DFT results

compound, symmetry, case, theory, remark, result
InAlSb2, "P-4m2, #115", conduction electrons, r2SCAN + spin-orbit coupling, "The undoped crystal's own electrons and holes change the coefficient by 10 μV/K or more up to 10¹⁸ per cm³ at 900 K, and the second set's often at heavier doping and lower temperature too. Those values hang on the gap, and on giving electrons and holes the same relaxation time. r2SCAN usually makes a gap too narrow. HSE06 gives these bands a gap of 1.02 eV", Seebeck coefficient at 600 K and a carrier concentration of 1e+18 cm⁻³ -476 μV K⁻¹; Seebeck coefficient at 600 K and a carrier concentration of 1e+19 cm⁻³ -288 μV K⁻¹; Seebeck coefficient at 600 K and a carrier concentration of 1e+20 cm⁻³ -143 μV K⁻¹; Seebeck coefficient at 600 K and a carrier concentration of 1e+21 cm⁻³ -73 μV K⁻¹
Zn2TeS, P-4m2, holes, r2SCAN + spin-orbit coupling, -, Seebeck coefficient at 600 K and a carrier concentration of 1e+18 cm⁻³ 516 μV K⁻¹; Seebeck coefficient at 600 K and a carrier concentration of 1e+19 cm⁻³ 326 μV K⁻¹; Seebeck coefficient at 600 K and a carrier concentration of 1e+20 cm⁻³ 183 μV K⁻¹; Seebeck coefficient at 600 K and a carrier concentration of 1e+21 cm⁻³ 110 μV K⁻¹
Ca3(BO3)P, P63/mmc, holes, r2SCAN + spin-orbit coupling, -, Seebeck coefficient at 600 K and a carrier concentration of 1e+18 cm⁻³ 805 μV K⁻¹; Seebeck coefficient at 600 K and a carrier concentration of 1e+19 cm⁻³ 606 μV K⁻¹; Seebeck coefficient at 600 K and a carrier concentration of 1e+20 cm⁻³ 408 μV K⁻¹; Seebeck coefficient at 600 K and a carrier concentration of 1e+21 cm⁻³ 209 μV K⁻¹
Ag5VO4F2, "Amm2, #38", hole carriers, HSE06 + spin-orbit coupling, -, Seebeck coefficient at 600 K and a carrier concentration of 1e+18 cm⁻³ 737 μV K⁻¹; Seebeck coefficient at 600 K and a carrier concentration of 1e+19 cm⁻³ 539 μV K⁻¹; Seebeck coefficient at 600 K and a carrier concentration of 1e+20 cm⁻³ 340 μV K⁻¹; Seebeck coefficient at 600 K and a carrier concentration of 1e+21 cm⁻³ 146 μV K⁻¹
BaTl2, "P63/mmc, #194", conduction electrons, HSE06 + spin-orbit coupling, -, Seebeck coefficient at 600 K and a carrier concentration of 1e+18 cm⁻³ -29 μV K⁻¹; Seebeck coefficient at 600 K and a carrier concentration of 1e+19 cm⁻³ -30 μV K⁻¹; Seebeck coefficient at 600 K and a carrier concentration of 1e+20 cm⁻³ -46 μV K⁻¹; Seebeck coefficient at 600 K and a carrier concentration of 1e+21 cm⁻³ -73 μV K⁻¹
BaCaSiS4, "P21/m, #11", hole carriers, HSE06 + spin-orbit coupling, -, Seebeck coefficient at 600 K and a carrier concentration of 1e+18 cm⁻³ 669 μV K⁻¹; Seebeck coefficient at 600 K and a carrier concentration of 1e+19 cm⁻³ 471 μV K⁻¹; Seebeck coefficient at 600 K and a carrier concentration of 1e+20 cm⁻³ 276 μV K⁻¹; Seebeck coefficient at 600 K and a carrier concentration of 1e+21 cm⁻³ 103 μV K⁻¹
AgInSe2, "R3m, #160", conduction electrons, r2SCAN + spin-orbit coupling, "The undoped crystal's own electrons and holes change the coefficient by 10 μV/K or more up to 10²⁰ per cm³ at 300 K, up to 10²⁰ at 600 K and up to 10²⁰ at 900 K, and the second set's often at heavier doping and lower temperature too. Those values hang on the overlap, and on giving electrons and holes the same relaxation time. r2SCAN can close a real gap. HSE06 gives these bands no gap", Seebeck coefficient at 600 K and a carrier concentration of 1e+18 cm⁻³ -25 μV K⁻¹; Seebeck coefficient at 600 K and a carrier concentration of 1e+19 cm⁻³ -26 μV K⁻¹; Seebeck coefficient at 600 K and a carrier concentration of 1e+20 cm⁻³ -33 μV K⁻¹; Seebeck coefficient at 600 K and a carrier concentration of 1e+21 cm⁻³ -30 μV K⁻¹
ZnIn2Te4, I-4, electrons, r2SCAN + spin-orbit coupling, -, Seebeck coefficient at 600 K and a carrier concentration of 1e+18 cm⁻³ -482 μV K⁻¹; Seebeck coefficient at 600 K and a carrier concentration of 1e+19 cm⁻³ -304 μV K⁻¹; Seebeck coefficient at 600 K and a carrier concentration of 1e+20 cm⁻³ -176 μV K⁻¹; Seebeck coefficient at 600 K and a carrier concentration of 1e+21 cm⁻³ -83 μV K⁻¹
wurtzite CdSe, "P63mc, #186", hole carriers, HSE06 + spin-orbit coupling, -, Seebeck coefficient at 600 K and a carrier concentration of 1e+18 cm⁻³ 603 μV K⁻¹; Seebeck coefficient at 600 K and a carrier concentration of 1e+19 cm⁻³ 406 μV K⁻¹; Seebeck coefficient at 600 K and a carrier concentration of 1e+20 cm⁻³ 216 μV K⁻¹; Seebeck coefficient at 600 K and a carrier concentration of 1e+21 cm⁻³ 81 μV K⁻¹
SrO2, Pnma, electrons, HSE06 + spin-orbit coupling, -, Seebeck coefficient at 600 K and a carrier concentration of 1e+18 cm⁻³ -652 μV K⁻¹; Seebeck coefficient at 600 K and a carrier concentration of 1e+19 cm⁻³ -455 μV K⁻¹; Seebeck coefficient at 600 K and a carrier concentration of 1e+20 cm⁻³ -262 μV K⁻¹; Seebeck coefficient at 600 K and a carrier concentration of 1e+21 cm⁻³ -99 μV K⁻¹
YBiMg2O6, "R3, #146", conduction electrons, HSE06 + spin-orbit coupling, -, Seebeck coefficient at 600 K and a carrier concentration of 1e+18 cm⁻³ -510 μV K⁻¹; Seebeck coefficient at 600 K and a carrier concentration of 1e+19 cm⁻³ -315 μV K⁻¹; Seebeck coefficient at 600 K and a carrier concentration of 1e+20 cm⁻³ -139 μV K⁻¹; Seebeck coefficient at 600 K and a carrier concentration of 1e+21 cm⁻³ -35 μV K⁻¹
Cu2ZnTiS4, "I-42m, #121", hole carriers, HSE06 + spin-orbit coupling, -, Seebeck coefficient at 600 K and a carrier concentration of 1e+18 cm⁻³ 746 μV K⁻¹; Seebeck coefficient at 600 K and a carrier concentration of 1e+19 cm⁻³ 548 μV K⁻¹; Seebeck coefficient at 600 K and a carrier concentration of 1e+20 cm⁻³ 352 μV K⁻¹; Seebeck coefficient at 600 K and a carrier concentration of 1e+21 cm⁻³ 174 μV K⁻¹
BiAs2S4, "P1, #1", hole carriers, r2SCAN + spin-orbit coupling, "The undoped crystal's own electrons and holes change the coefficient by 10 μV/K or more up to 10¹⁸ per cm³ at 900 K, and the second set's often at heavier doping and lower temperature too. Those values hang on the gap, and on giving electrons and holes the same relaxation time. r2SCAN usually makes a gap too narrow. HSE06 gives these bands a gap of 1.36 eV", Seebeck coefficient at 600 K and a carrier concentration of 1e+18 cm⁻³ 677 μV K⁻¹; Seebeck coefficient at 600 K and a carrier concentration of 1e+19 cm⁻³ 479 μV K⁻¹; Seebeck coefficient at 600 K and a carrier concentration of 1e+20 cm⁻³ 285 μV K⁻¹; Seebeck coefficient at 600 K and a carrier concentration of 1e+21 cm⁻³ 107 μV K⁻¹
3R-MoSeS, "R3m, #160", conduction electrons, r2SCAN + spin-orbit coupling, "The undoped crystal's own electrons and holes change the coefficient by 10 μV/K or more up to 10¹⁸ per cm³ at 900 K, and the second set's often at heavier doping and lower temperature too. Those values hang on the gap, and on giving electrons and holes the same relaxation time. r2SCAN usually makes a gap too narrow. HSE06 gives these bands a gap of 1.33 eV", Seebeck coefficient at 600 K and a carrier concentration of 1e+18 cm⁻³ -730 μV K⁻¹; Seebeck coefficient at 600 K and a carrier concentration of 1e+19 cm⁻³ -533 μV K⁻¹; Seebeck coefficient at 600 K and a carrier concentration of 1e+20 cm⁻³ -337 μV K⁻¹; Seebeck coefficient at 600 K and a carrier concentration of 1e+21 cm⁻³ -157 μV K⁻¹
Al5C3N, "P63mc, #186", hole carriers, r2SCAN + spin-orbit coupling, "The undoped crystal's own electrons and holes change the coefficient by 10 μV/K or more up to 10¹⁸ per cm³ at 900 K, and the second set's often at heavier doping and lower temperature too. Those values hang on the gap, and on giving electrons and holes the same relaxation time. r2SCAN usually makes a gap too narrow. HSE06 gives these bands a gap of 1.62 eV", Seebeck coefficient at 600 K and a carrier concentration of 1e+18 cm⁻³ 723 μV K⁻¹; Seebeck coefficient at 600 K and a carrier concentration of 1e+19 cm⁻³ 525 μV K⁻¹; Seebeck coefficient at 600 K and a carrier concentration of 1e+20 cm⁻³ 326 μV K⁻¹; Seebeck coefficient at 600 K and a carrier concentration of 1e+21 cm⁻³ 124 μV K⁻¹
LaBiO4, "P21/c, #14", hole carriers, r2SCAN + spin-orbit coupling, "The undoped crystal's own electrons and holes change the coefficient by 10 μV/K or more up to 10¹⁸ per cm³ at 900 K, and the second set's often at heavier doping and lower temperature too. Those values hang on the gap, and on giving electrons and holes the same relaxation time. r2SCAN usually makes a gap too narrow. HSE06 gives these bands a gap of 2.23 eV", Seebeck coefficient at 600 K and a carrier concentration of 1e+18 cm⁻³ 758 μV K⁻¹; Seebeck coefficient at 600 K and a carrier concentration of 1e+19 cm⁻³ 560 μV K⁻¹; Seebeck coefficient at 600 K and a carrier concentration of 1e+20 cm⁻³ 362 μV K⁻¹; Seebeck coefficient at 600 K and a carrier concentration of 1e+21 cm⁻³ 172 μV K⁻¹
Cu3AsO4, P-43m, holes, r2SCAN + spin-orbit coupling, "The undoped crystal's own electrons and holes change the coefficient by 10 μV/K or more up to 10²¹ per cm³ at 300 K, up to 10²¹ at 600 K and up to 10²¹ at 900 K, and the second set's often at heavier doping and lower temperature too. Those values, of which some even have their sign reversed, hang on the overlap, and on giving electrons and holes the same relaxation time. r2SCAN can close a real gap. HSE06 gives these bands a gap of 0.36 eV", Seebeck coefficient at 600 K and a carrier concentration of 1e+18 cm⁻³ -7 μV K⁻¹; Seebeck coefficient at 600 K and a carrier concentration of 1e+19 cm⁻³ -7 μV K⁻¹; Seebeck coefficient at 600 K and a carrier concentration of 1e+20 cm⁻³ -6 μV K⁻¹; Seebeck coefficient at 600 K and a carrier concentration of 1e+21 cm⁻³ 1 μV K⁻¹
CsAlO2, "Fd-3m, #227", conduction electrons, HSE06 + spin-orbit coupling, -, Seebeck coefficient at 600 K and a carrier concentration of 1e+18 cm⁻³ -448 μV K⁻¹; Seebeck coefficient at 600 K and a carrier concentration of 1e+19 cm⁻³ -254 μV K⁻¹; Seebeck coefficient at 600 K and a carrier concentration of 1e+20 cm⁻³ -100 μV K⁻¹
LiBeSb, P63mc, electrons, r2SCAN + spin-orbit coupling, "The undoped crystal's own electrons and holes change the coefficient by 10 μV/K or more up to 10¹⁸ per cm³ at 900 K, and the second set's often at heavier doping and lower temperature too. Those values hang on the gap, and on giving electrons and holes the same relaxation time. r2SCAN usually makes a gap too narrow. HSE06 gives these bands a gap of 1.12 eV", Seebeck coefficient at 600 K and a carrier concentration of 1e+18 cm⁻³ -641 μV K⁻¹; Seebeck coefficient at 600 K and a carrier concentration of 1e+19 cm⁻³ -443 μV K⁻¹; Seebeck coefficient at 600 K and a carrier concentration of 1e+20 cm⁻³ -253 μV K⁻¹; Seebeck coefficient at 600 K and a carrier concentration of 1e+21 cm⁻³ -114 μV K⁻¹
La2Ti2O5Se2, "C2/m, #12", conduction electrons, HSE06 + spin-orbit coupling, -, Seebeck coefficient at 600 K and a carrier concentration of 1e+18 cm⁻³ -621 μV K⁻¹; Seebeck coefficient at 600 K and a carrier concentration of 1e+19 cm⁻³ -423 μV K⁻¹; Seebeck coefficient at 600 K and a carrier concentration of 1e+20 cm⁻³ -231 μV K⁻¹; Seebeck coefficient at 600 K and a carrier concentration of 1e+21 cm⁻³ -87 μV K⁻¹
Al2Se5, "C2/m, #12", conduction electrons, HSE06 + spin-orbit coupling, -, Seebeck coefficient at 600 K and a carrier concentration of 1e+18 cm⁻³ -566 μV K⁻¹; Seebeck coefficient at 600 K and a carrier concentration of 1e+19 cm⁻³ -370 μV K⁻¹; Seebeck coefficient at 600 K and a carrier concentration of 1e+20 cm⁻³ -189 μV K⁻¹; Seebeck coefficient at 600 K and a carrier concentration of 1e+21 cm⁻³ -34 μV K⁻¹
Rb3PdH5, "P4/mbm, #127", hole carriers, r2SCAN + spin-orbit coupling, -, Seebeck coefficient at 600 K and a carrier concentration of 1e+18 cm⁻³ 602 μV K⁻¹; Seebeck coefficient at 600 K and a carrier concentration of 1e+19 cm⁻³ 405 μV K⁻¹; Seebeck coefficient at 600 K and a carrier concentration of 1e+20 cm⁻³ 215 μV K⁻¹; Seebeck coefficient at 600 K and a carrier concentration of 1e+21 cm⁻³ 71 μV K⁻¹
Ba4Zr3TiO12, I4mm, electrons, r2SCAN + spin-orbit coupling, -, Seebeck coefficient at 600 K and a carrier concentration of 1e+18 cm⁻³ -684 μV K⁻¹; Seebeck coefficient at 600 K and a carrier concentration of 1e+19 cm⁻³ -486 μV K⁻¹; Seebeck coefficient at 600 K and a carrier concentration of 1e+20 cm⁻³ -295 μV K⁻¹; Seebeck coefficient at 600 K and a carrier concentration of 1e+21 cm⁻³ -128 μV K⁻¹
La2ScInO6, "P21/c, #14", conduction electrons, r2SCAN + spin-orbit coupling, -, Seebeck coefficient at 600 K and a carrier concentration of 1e+18 cm⁻³ -756 μV K⁻¹; Seebeck coefficient at 600 K and a carrier concentration of 1e+19 cm⁻³ -558 μV K⁻¹; Seebeck coefficient at 600 K and a carrier concentration of 1e+20 cm⁻³ -362 μV K⁻¹; Seebeck coefficient at 600 K and a carrier concentration of 1e+21 cm⁻³ -179 μV K⁻¹
Sr6YRh(BO3)6, "R-3, #148", conduction electrons, r2SCAN + spin-orbit coupling, "The electrons are so heavy that they may hop rather than move in bands, which the calculation assumes", Seebeck coefficient at 600 K and a carrier concentration of 1e+18 cm⁻³ -784 μV K⁻¹; Seebeck coefficient at 600 K and a carrier concentration of 1e+19 cm⁻³ -586 μV K⁻¹; Seebeck coefficient at 600 K and a carrier concentration of 1e+20 cm⁻³ -386 μV K⁻¹; Seebeck coefficient at 600 K and a carrier concentration of 1e+21 cm⁻³ -182 μV K⁻¹
MgZn7O8, "P3m1, #156", conduction electrons, r2SCAN + spin-orbit coupling, -, Seebeck coefficient at 600 K and a carrier concentration of 1e+18 cm⁻³ -396 μV K⁻¹; Seebeck coefficient at 600 K and a carrier concentration of 1e+19 cm⁻³ -207 μV K⁻¹; Seebeck coefficient at 600 K and a carrier concentration of 1e+20 cm⁻³ -69 μV K⁻¹
SrHfSiO5, C2/c, holes, HSE06 + spin-orbit coupling, -, Seebeck coefficient at 600 K and a carrier concentration of 1e+18 cm⁻³ 766 μV K⁻¹; Seebeck coefficient at 600 K and a carrier concentration of 1e+19 cm⁻³ 567 μV K⁻¹; Seebeck coefficient at 600 K and a carrier concentration of 1e+20 cm⁻³ 369 μV K⁻¹; Seebeck coefficient at 600 K and a carrier concentration of 1e+21 cm⁻³ 169 μV K⁻¹
As2Se2S, C2/m, electrons, HSE06 + spin-orbit coupling, -, Seebeck coefficient at 600 K and a carrier concentration of 1e+18 cm⁻³ -477 μV K⁻¹; Seebeck coefficient at 600 K and a carrier concentration of 1e+19 cm⁻³ -287 μV K⁻¹; Seebeck coefficient at 600 K and a carrier concentration of 1e+20 cm⁻³ -134 μV K⁻¹; Seebeck coefficient at 600 K and a carrier concentration of 1e+21 cm⁻³ -54 μV K⁻¹
Al2Ge2O7, C2/c, holes, HSE06 + spin-orbit coupling, "The holes are so heavy that they may hop rather than move in bands, which the calculation assumes", Seebeck coefficient at 600 K and a carrier concentration of 1e+18 cm⁻³ 804 μV K⁻¹; Seebeck coefficient at 600 K and a carrier concentration of 1e+19 cm⁻³ 606 μV K⁻¹; Seebeck coefficient at 600 K and a carrier concentration of 1e+20 cm⁻³ 408 μV K⁻¹; Seebeck coefficient at 600 K and a carrier concentration of 1e+21 cm⁻³ 216 μV K⁻¹
Ba(N3)Cl, "P21/m, #11", conduction electrons, r2SCAN + spin-orbit coupling, -, Seebeck coefficient at 600 K and a carrier concentration of 1e+18 cm⁻³ -599 μV K⁻¹; Seebeck coefficient at 600 K and a carrier concentration of 1e+19 cm⁻³ -402 μV K⁻¹; Seebeck coefficient at 600 K and a carrier concentration of 1e+20 cm⁻³ -211 μV K⁻¹; Seebeck coefficient at 600 K and a carrier concentration of 1e+21 cm⁻³ -59 μV K⁻¹
MgGaAlS4, "I-4, #82", hole carriers, r2SCAN + spin-orbit coupling, -, Seebeck coefficient at 600 K and a carrier concentration of 1e+18 cm⁻³ 843 μV K⁻¹; Seebeck coefficient at 600 K and a carrier concentration of 1e+19 cm⁻³ 645 μV K⁻¹; Seebeck coefficient at 600 K and a carrier concentration of 1e+20 cm⁻³ 446 μV K⁻¹; Seebeck coefficient at 600 K and a carrier concentration of 1e+21 cm⁻³ 247 μV K⁻¹
Hf2InC MAX phase, "P63/mmc, #194", conduction electrons, r2SCAN + spin-orbit coupling, "The undoped crystal's own electrons and holes change the coefficient by 10 μV/K or more up to 10²¹ per cm³ at 300 K, up to 10²¹ at 600 K and up to 10²¹ at 900 K, and the second set's often at heavier doping and lower temperature too. Those values, of which some even have their sign reversed, hang on the overlap, and on giving electrons and holes the same relaxation time. r2SCAN can close a real gap", Seebeck coefficient at 600 K and a carrier concentration of 1e+18 cm⁻³ 4 μV K⁻¹; Seebeck coefficient at 600 K and a carrier concentration of 1e+19 cm⁻³ 4 μV K⁻¹; Seebeck coefficient at 600 K and a carrier concentration of 1e+20 cm⁻³ 4 μV K⁻¹; Seebeck coefficient at 600 K and a carrier concentration of 1e+21 cm⁻³ 4 μV K⁻¹